Formula	System	Theory	Remark	Result
unsupported 8-cation-layer Hf0.5Zr0.5O2 (100) slab cleaved from the tetragonal P42/nmc phase	indexed on a 3.6 × 3.6 × 5.2 Å cell, Hf and Zr in alternate planes, in-plane lattice relaxed, with areas as cut, bare	HSE06 on r2SCAN+rVV10 geometries	not checked against measurements; the film left that phase as it relaxed, and what it became depends on the search; the k-mesh can miss a band edge	mean IE of the two faces 7.56 eV; electron affinity averaged over both surfaces 2.02 eV; calculated band gap (counting any surface states) 5.54 eV
isolated slab with 5 metal-atom layers built from bulk P21/c ZrO2 in the (-111) orientation	exchange of one O for 2 F on both faces, 4 per face per 44 Å² cell	one-shot HSE06 on r2SCAN+rVV10 orbitals and geometries	this method missed its lab check; the k-mesh can miss a band edge	mean bulk-based ionization potential (IP) of the top and bottom surfaces 10.49 eV
isolated slab with 5 metal-atom layers built from bulk P21/c HfO2 in the (-111) orientation	exchange of one O for 2 Cl on both faces, 1 per face per 44 Å² cell	one-shot HSE06 on r2SCAN+rVV10 orbitals and geometries	this method missed its lab check; the k-mesh can miss a band edge	mean bulk-based ionization potential (IP) of the top and bottom surfaces 8.79 eV
unsupported (001) thin film of β-phase (C2/m) Ga2O3 with a thickness of 6 cation layers	orientation referred to a 12.2 Å × 3.0 Å × 5.8 Å cell, 2×1 periodic cell, after adsorption of 4 HF per 37 Å² on each face	one-shot HSE06 on r2SCAN+rVV10 orbitals and geometries	not checked against measurements; some molecules are loosely bound and turn easily; sensitive to the arrangement of H; the k-mesh can miss a band edge	mean IE of the two faces 10.34 eV; electron affinity averaged over both surfaces 5.92 eV; calculated band gap (counting any surface states) 4.42 eV